Computed values

rev-vdW-DF2 predicts that the reaction RhCp(CO)2* → RhCp(CO)* + CO* on Rh(211) (remark: this method missed its lab check; the path may not begin at the reactant's pose; it probably has a faster way to split) has an E_a,app (from the gas-phase reactant) of -4.62 eV. rev-vdW-DF2 predicts that the band of the O-H stretch of hydrogen-bonded OH bonded to Si (the lower in wavenumber of 2 such; one mode per cell) at the reacting site after the step Hf-O-H* + GaMe3 → Hf-O-GaMe2* + CH4 (earlier: HfCl4 binds at O-H and loses Cl as HCl, then H2O replaces the grafted group's Cl with OH, releasing HCl (three times)) on OH-terminated α-cristobalite SiO2(101) with 4.9 single Si-OH groups per nm² (A_cell = 1.6 nm²) (remark: such values missed their lab check in r2SCAN+rVV10; the product may have lower forms) has a harmonic wavenumber of 2921 1/cm. r2SCAN+rVV10//rev-vdW-DF2 gives the reaction Zr(N(CH3)2)2(Cp)* → Zr(N(CH3)2)(Cp)* + N(CH3)2* on Al-terminated D023-ZrAl3(110) (remark: the same calculation in rev-vdW-DF2 missed its lab check) a barrier height from the adsorbed reactant to the transition state of 0.94 eV. HSE06-D3(BJ)//r2SCAN+rVV10 gives the etch step (*Ge)(*GeH)2Ge• + CH2F2(g) → (*Ge)(*GeH)2GeF + CH2F(g) (the dangling bond taking F from CH2F2) on (110)-oriented germanium in which every top surface atom carries one H atom (1.36 nm² slab model) (remark: this method missed its lab check on barriers; semilocal DFT tends to lower or remove radicals' barriers) a reaction barrier measured from the adsorbed initial state of 1.44 eV, an energy of the transition state with respect to the infinitely separated reactants of 1.26 eV, a transition-state energy relative to the adsorbed products of 0.98 eV and an overall energy barrier (largest increase from any state to a subsequent one, including desorption) of 1.44 eV. r2SCAN molecular dynamics gives the recoil ejection of O from the surface of rearranged form of fluorinated β-Ga2O3(010), with terminal F and bridging F (kick along the outward normal to the O atom, which has 3 O-Ga bonds to the surface and lies 1.75 Å below the highest atom, 1.37 nm² cell at 0 K) (remark: not checked against measurements) an est. post-escape outward K.E. of O (recoil energy 9.664 eV) of 0.19 eV and an est. post-escape outward K.E. of O (recoil energy 11.48 eV) of 2.47 eV. r2SCAN meta-GGA predicts that a C–Al defect pair (C_O–Al_Zr) in monoclinic ZrO2 (O site (3 × Zr, 2.05–2.16 Å), q = +3) (remark: such values missed their lab check) has an initial-state O 1s BE shift vs. pristine bulk (one atom at 1.9 Å from the defect center, lower-valued of 2 distinct environments there) of 2.48 eV, an O 1s BE(defective) − BE(pristine), initial state only, single atom, higher-valued of 2 kinds of site at 1.9 Å from the defect centre of 2.73 eV, an initial-state O 1s core-level binding-energy shift relative to the perfect crystal, averaged over 2 atoms 2.4 Å from the defect center of 0.40 eV, an initial-state O 1s core-level binding-energy shift relative to the perfect crystal, averaged over 2 atoms 2.7 Å from the defect center of 0.47 eV, an initial-state O 1s BE shift vs. pristine bulk (one atom at 3.2 Å from the defect center, lower-valued of 2 distinct environments there) of 0.61 eV and an O 1s BE(defective) − BE(pristine), initial state only, single atom, higher-valued of 2 kinds of site at 3.2 Å from the defect centre of 0.73 eV. DFT (PBEsol) gives F diffusion along the Ir(111)/N-terminated TiN(111) coincidence interface (16:13 coincidence cell, rotation angle 13.9°, TiN strained by 0.8% and 0.8%) (remark: the same calculation in r2SCAN missed its lab check; an idealized interface) an Arrhenius activation energy for diffusion along [-101], including any point-defect formation term of 1.93 eV, an Arrhenius activation energy for diffusion along [1-21], including any point-defect formation term of 1.93 eV, an activation energy in the easiest direction minus the bulk value of -1.34 eV and an activation enthalpy of s·δ·D_gb relative to volume diffusion, lowest-energy direction of -4.74 eV. r2SCAN on HSE06 geometries gives a Ta–N defect pair (Ta_Hf–N_O) in ordered Hf0.5Zr0.5O2 [Pc] (polar orthorhombic phase, Hf and Zr in alternate (001) planes, charge -1, spin 1/2, on the O site with 2 Hf and 2 Zr at a mean 2.19 Å, about C1 symmetry, nucleus: O with 1 Ta at 2.07 Å, 1 Zr at 2.13 Å and 1 Hf at 2.15 Å, 2.07 Å from the atom with the most spin) a ¹⁷O nuclear quadrupole coupling e²Qq/h of 2.21 MHz and an atomic spin population (Voronoi partitioning) of 0.030 electrons. r2SCAN meta-GGA predicts that an O atom (of a hydroxyl; neighbours In at 2.20 Å (which has 5 O), In at 2.22 Å (5 O), In at 2.40 Å (6 O); H at 1.003 Å; 1.0 Å from the defect) at interstitial H (charge +1; as a hydroxyl; nearest metals In at 2.6 Å, Ga at 2.7 Å, In at 2.7 Å, In at 2.8 Å and In at 2.8 Å) in amorphous In-Ga-Zn-O (In:Ga:Zn = 3:1:1) (remark: such values missed their lab check; a learned potential made the glass; the sign means little, as η is near 1) has a ¹⁷O QCC (C_Q) of -3.30 MHz and a quadrupolar asymmetry parameter η_Q of 0.99. harmonic transition-state theory on r2SCAN+rVV10//rev-vdW-DF2 predicts that the reaction OH* → H* + O* on Ru/Si-terminated CsCl-type RuSi(110) precovered with 12.3 Si per nm² (lateral cell area: 0.97 nm²) (remark: the same calculation in rev-vdW-DF2 missed its lab check on clean surfaces' barriers) has a log10 k_f(200 °C) in s⁻¹ of 5.7, a log10 k_f(300 °C) in s⁻¹ of 6.9, a log10 k_f(400 °C) in s⁻¹ of 7.8 and a log10 of the backward rate constant in site⁻¹ s⁻¹ at 300 °C and unit coverages of -6.0. RPBE//rev-vdW-DF2 gives CH3CHOH adsorbed on the Ru(0001) surface precovered with 11.8 × 10^14 F atoms/cm² (lateral cell area: 1.02 nm²) (remark: the same calculation in rev-vdW-DF2 missed its lab check on clean surfaces; includes a transfer of charge that depends on the cell, and is probably overstated; it binds differently on the clean surface) an adsorption energy difference from the bare surface (positive if weaker) of -1.15 eV. r2SCAN meta-GGA gives Y-doped GaSb (F-43m, 5.5×10²⁰ cm⁻³, 3.12% of Ga sites substituted) (periodic array of neutral dopants, undoped r2SCAN+rVV10 lattice, site symmetry 3m, no SOC) (remark: not checked against measurements; another form is close in energy, and other methods may prefer it) a ΔE_VBM (doped minus undoped, host cores aligned) of 0.070 eV, an unfolded weight at the valence band edge E_v of 90 %, a VBM weight on Y of 1.8 %, a dopant-induced CB edge shift (host-core reference) of 0.062 eV, an unfolded weight at the conduction band edge E_c of 85 % and an yttrium character of the conduction band edge of 0.5 %. HSE06 ΔSCF on r2SCAN+rVV10 geometries predicts that a C atom (in C4H13N2OSn; bonded to 3 H and N; C-N 1.48 Å; one of 2 alike) of the adsorbed product of the step O-Sn(NMe2)3* + H2O → O-Sn(NMe2)2(OH)* + HNMe2 (earlier: Sn(NMe2)4 binds at O-H and loses NMe2 as HNMe2) on amorphous InGaZnO4 with 6.9 OH groups/nm² (θ = 0.86 nm⁻²) (remark: not checked against measurements; one small patch, and a learned potential made the glass; the surface is metastable, as it has a lower form; the product may have lower forms) has a ΔE_B(C 1s) vs. gas-phase Sn[N(CH3)2]4 (C bonded to 3 H and N) of -0.80 eV. optB88-vdW//rev-vdW-DF2 gives the reaction Ir(MeCp)(chd)* → Ir(chd)* + (MeCp)* on Ir(111) precovered with 5.6 CO per nm² (1.61 nm² cell, chd: 1,3-cyclohexadiene) (remark: this method puts whole depositions too far uphill; includes a transfer of charge that depends on the cell, and is probably overstated) a reaction energy E_rxn, non-interacting separate adsorbates of -2.45 eV. r2SCAN meta-GGA gives ZnS [P63mc] (wurtzite, uniaxial tension along [10-10], all other stress components relaxed) a tensile modulus at low strain of 95 GPa. HSE06-D3(BJ)//r2SCAN+rVV10 gives the etch step (*O)Si(OH)3 + H2O(g) → *OH + Si(OH)4(g) (H2O breaking the last Si-O back bond; once the site has reacted with 2 H2O) on amorphous Si2N2O with 1.7 NH2, 3.4 OH and 3.4 NH per nm² (at the Si that starts bonded to O at 1.62, O at 1.62, O at 1.63 and O at 1.63 Å, whose 1.62 Å bond breaks, 1.18 nm² cell) (remark: one patch of a glass that a learned potential made; one site of one small amorphous model; the surface is metastable, as it has a lower form) a calculated energy gap E_g of the thin slab with its surface states prior to the reaction of 5.28 eV, a vacuum-aligned HOMO level of the starting slab of -6.52 eV and a slab conduction band minimum (CBM) including surface states, relative to vacuum, before reaction of -1.23 eV. transition-state theory with Eckart tunneling on ωB97M-V//ωB97X-D3(BJ) (ωB97X-V for some structures) predicts that the gas-phase ligand exchange Ru(acac)2(CO)2 + BH3 → RuH(acac)(CO)2 + BH2OC(CH3)(CHC(CH3)(O)) (acac: acetylacetonate) (remark: not checked against measurements; overstated, as the saddle lies below the reactants) has a log10 of the bimolecular rate constant in cm³/(molecule·s) at 100 °C (high-pressure limit) of -11.8, a log10 of the bimolecular rate constant in cm³/(molecule·s) at 200 °C (high-pressure limit) of -12.2, a log10 of the bimolecular rate constant in cm³/(molecule·s) at 300 °C (high-pressure limit) of -12.4 and a log10 of the bimolecular rate constant in cm³/(molecule·s) at 400 °C (high-pressure limit) of -12.5. ωB97M-V//ωB97X-D3(BJ) predicts that the gas-phase protolysis TiH(CH3)Cp2 + H2 → TiH2Cp2 + CH4 (remark: this method missed its lab check on transition metals' reaction enthalpies) has an enthalpy of reaction at 298 K of -45.2 kJ mol⁻¹, a reaction free energy ΔG at 100 °C and 1 bar of -50.2 kJ mol⁻¹, a reaction free energy ΔG at 200 °C and 1 bar of -50.9 kJ mol⁻¹, a reaction free energy ΔG at 300 °C and 1 bar of -51.1 kJ mol⁻¹ and a reaction free energy ΔG at 400 °C and 1 bar of -51.1 kJ mol⁻¹. HSE06 hybrid DFT gives an O vacancy with added S near the interface of SiO2 on Si0.75Ge0.25(001) strained to Si (0.3 Å into the Si0.75Ge0.25 from interface 1) (remark: one site in one model; not checked against measurements) a dissociation energy for release of a free S atom, defect charge q = 0 in both initial and final states of 4.69 eV, an energy gain upon attaching an isolated sulfur atom with the electron chemical potential at the VBM of Si0.75Ge0.25 of 4.69 eV, a binding energy relative to an isolated S atom with the Fermi level at midgap of Si0.75Ge0.25 (positive = bound) of 4.69 eV and a BE w.r.t. free S atom (positive = bound, E_F at Si0.75Ge0.25 CB edge) of 4.69 eV. r2SCAN+rVV10 gives the band of the antisymmetric Hf-O stretch of OH bonded to two Hf (the lower in wavenumber of 2 such; one mode per cell) at the reacting site before the step O-HfCl3* + H2O → O-HfCl2(OH)* + HCl (earlier: HfCl4 binds at O-H and loses Cl as HCl) on amorphous HfO2 with 6.7 OH per nm² (1.2 nm² cell) (remark: such values missed their lab check in r2SCAN+rVV10; one small patch, and a learned potential made the glass) a harmonic wavenumber of 514 1/cm. HSE06 hybrid DFT predicts that a Li–B defect pair (Li_Be–B_Be) in alpha-BeO (lowest formation energy configuration for each q) (remark: the pair may not be bound; not checked against measurements) has a minimum eigenvalue of the elastic dipole tensor P(q = -2), electron chemical potential at the VBM (positive for a defect that expands the host) of 4.5 eV, a middle eigenvalue of the elastic dipole tensor, charge state -2, E_F at the valence band maximum (positive for lattice expansion) of 16.5 eV and a largest elastic dipole eigenvalue at charge -2, Fermi energy at the valence-band maximum (positive if the lattice expands) of 27.5 eV. r2SCAN meta-GGA gives an O atom (bonded to 1 In, 1 Ga and 2 Zn at 1.85 to 2.23 Å) in amorphous In-Ga-Zn-O (In:Ga:Zn = 1:1:2) (quenched structure 7, no defects) (remark: such values missed their lab check; a learned potential made the glass) a ¹⁷O QCC (C_Q) of -3.14 MHz and a quadrupolar asymmetry parameter η_Q of 0.66. r2SCAN meta-GGA gives Be migration by the vacancy mechanism in NbC [Fm-3m] (on Nb's site, paired with a vacancy of Nb) a QTAIM (Bader) net atomic charge of Be at the saddle point of 1.67 e, a magnetic moment of Be at the transition state of 0 Bohr magnetons, a saddle-point relaxation volume of -2.0 Å³ and a closest Be-C contact in the saddle-point configuration of 1.80 angstrom. r2SCAN+rVV10 gives the band of the symmetric C-H stretch of CH3 bonded to N (the higher in wavenumber of 2 such; 3 modes per cell) at the reacting site after the step N-H* + Hf(NMe2)4 → N-Hf(NMe2)3* + HNMe2 on β-Si3N4(10-10) with surface densities of 4.5 nm⁻² for NH2 and 4.5 nm⁻² for NH (A_cell = 1.3 nm²) (remark: not checked against measurements; the product may have lower forms) an infrared intensity per cell for polarization perpendicular to the surface of 180 km/mol. DD-PBE0 on HSE06 geometries gives a Ni–Zn defect pair (Ni_i–Zn_Si) in Si-I (charge 0, spin 1, about C3v symmetry, nucleus: Si with 3 Si at 2.34 to 2.36 Å, 1 Ni at 2.49 Å and 1 Zn at 2.51 Å, 2.49 Å from the atom with the most spin, mean of 3 alike) (remark: the ground state is unsure) an atomic spin population (Voronoi partitioning) of 0.154 electrons. r2SCAN with HSE06 band edges gives Ni at the Dy position in Dy2O3 [Ia-3] (at the 8a Wyckoff position with 6 O nearest neighbours, average distance 2.28 Å) (remark: a charge may not be stable; this method missed its lab check on levels) a 0–0 transition energy for electron capture starting from charge state 0 of 3.59 eV, an E_rel (e⁻ capture at q = 0) of 1.15 eV, a mean phonon energy ħω for electron capture at q = 0 of 57 meV, a lower-bound Huang-Rhys factor for capture of an electron by the defect with charge 0 of 20.1, a classical electron capture barrier for charge state 0 of 1.28 eV and a FWHM at 300 K of the luminescence from electron capture by a centre of charge 0 of 0.68 eV. r2SCAN+rVV10 gives vacancy-compensated Sc-doped Pca2₁ ZrO2, Sc on 12.5% of cation sites and vacancies on 3.12% of O sites (coherently strained (111) film, 0% biaxial, disorder represented by one Zr28Sc4O62 quasirandom cell, single ferroelectric domain, 1-axis long, 3-axis parallel to the fluorite-referenced polarization) (remark: not checked against measurements; the polar phase is strongly distorted; functionals disagree widely) a piezoelectric tensor element e33 of -0.13 C/m2. transition-state theory with Eckart tunneling on PW6B95-D3(BJ)//ωB97X-D3(BJ) gives the vapor-phase addition of N2H4 to MoO2(C5H7O2)2 to form MoO(NH2NH)(C5H7O2)2(OH) (acac: acetylacetonate) (remark: not checked against measurements; part of the path wasn't followed, so the barrier may be higher; may be far slower at low pressure) a log10 of the bimolecular rate constant in cm³/(molecule·s) at 100 °C (high-pressure limit) of -30.2, a log10 of the bimolecular rate constant in cm³/(molecule·s) at 200 °C (high-pressure limit) of -27.2, a log10 of the bimolecular rate constant in cm³/(molecule·s) at 300 °C (high-pressure limit) of -25.1 and a log10 of the bimolecular rate constant in cm³/(molecule·s) at 400 °C (high-pressure limit) of -23.6. transition-state theory on PBEsol with r2SCAN+rVV10's prefactor predicts that an adsorbed Co monomer on C-modified Cu(111) (¼ ML C) (remark: not checked against measurements; the adatom is metastable, as it's lower once it enters or rearranges the surface; functionals disagree on its spin; the added element's arrangement is assumed) has a hopping rate per path in the easiest direction at 25 °C of 2.3e-26 s⁻¹, a hopping rate per path in the easiest direction at 100 °C of 1.3e-18 s⁻¹, a hopping rate per path in the easiest direction at 250 °C of 8.5e-10 s⁻¹ and a hopping rate per path in the easiest direction at 400 °C of 6.7e-05 s⁻¹. r2SCAN meta-GGA gives an O atom (bonded to 2 Ga and 1 Zn; 2.50 Å from the defect) at an O vacancy holding one H (charge -1; as H on metal; the missing O was bonded to 2 Ga and 1 Zn; nearest metals Ga at 1.5 Å, Ga at 1.5 Å, Zn at 2.1 Å, Zn at 3.5 Å and Zn at 3.6 Å) in amorphous In-Ga-Zn-O (In:Ga:Zn = 1:4:1) (remark: not checked against measurements; a learned potential made the glass; metals trap two of the electrons, and in HSE06 such forms are almost never as stable as charge +1; without the cell's charged background, about 0.2 eV higher per unit of positive charge; with the core hole its sign may differ) an initial-state O 1s binding energy relative to the average for oxygen in the defect-free film of -0.29 eV and an initial-state O 1s core-level binding energy shift relative to the same atom in the defect-free structure of -0.37 eV. DD-RSH-CAM gives Ir at the Ga position in ordered Ga0.875Al0.125As [F-43m] (ordered alloy, Wyckoff position 4a, coordinated by 4 As at an average distance of 2.46 Å) a d_min(Ir–As), q = -1 of 2.35 angstrom, an Ir displacement from the ideal lattice site, charge state -1 of 0.15 angstrom, a d_min(Ir–As), q = -2 of 2.38 angstrom and an Ir displacement from the ideal lattice site, charge state -2 of 0.16 angstrom. r2SCAN+rVV10 gives the band of the bend of OH bonded to three Y (the higher in wavenumber of 2 such; 2 modes per cell) at the reacting site before the step O-H* + MoO2Cl2 → O-MoO2Cl* + HCl on hydroxyl-bearing (111) face of Y2O3 (bixbyite structure) with 3.1 OH per nm² in bridging sites (A_cell = 1.9 nm²) (remark: such values missed their lab check in r2SCAN+rVV10) a harmonic vibrational frequency (intensity-weighted average) of 559 1/cm and a harmonic freq. (deuterated, H → D) of 413 1/cm.